At the DFT-r2SCAN level, an O atom (bonded to 2 Ga and 1 Zn; 3.76 Å from the defect) at an O vacancy (charge 0; the missing O was bonded to 1 Ga and 3 Zn; nearest metals Zn at 1.7 Å, Ga at 1.8 Å, Zn at 2.2 Å, Zn at 3.3 Å and Zn at 3.5 Å) in amorphous InGaZnO4 of low density (5.53 g/cm³) (remark: such values missed their lab check; a learned potential made the glass) shows a ¹⁷O QCC (C_Q) of 5.60 MHz and an EFG asymmetry parameter η of 0.31.